DFT results

Crystal, Symmetry, Case, Theory, Remark, Result
NiAl, Pm-3m, "random distribution of Ta on the Al sublattice, starting from ferromagnetic order, with defects on 12% of aluminum positions, or 6.1 out of 100 sites in the crystal", r²SCAN on PBEsol geometries, this functional tends to overestimate metals' moments, mean absolute value of the on-site magnetic moments mi 0.00 μ_B; highest absolute value of the atom-resolved magnetic moments mi 0.23 μ_B
Co50Ta50 (amorphous), -, "liquid-quenched, initial magnetic moments all aligned", DFT (PBEsol), a learned potential made the glass, average atomic moment magnitude 0.01 μ_B; maximum on-site moment magnitude 0.54 μ_B
VSi2, P6222, "randomly placed interstitial O atoms, 5.8 per 100 lattice sites, begun with parallel moments", DFT (PBEsol), the interstitials may not be on their most stable site; not fully relaxed, mean absolute value of the on-site magnetic moments mi 0.00 μ_B; highest absolute value of the atom-resolved magnetic moments mi 0.41 μ_B
Cr3Si (amorphous), -, "liquid-quenched, initial magnetic moments all aligned", r²SCAN on PBEsol geometries, "from only one cell; some moments ended antiparallel, which may not be the lowest order; this functional tends to overestimate metals' moments; a learned potential made the glass", average atomic moment magnitude 0.48 μ_B; maximum on-site moment magnitude 2.44 μ_B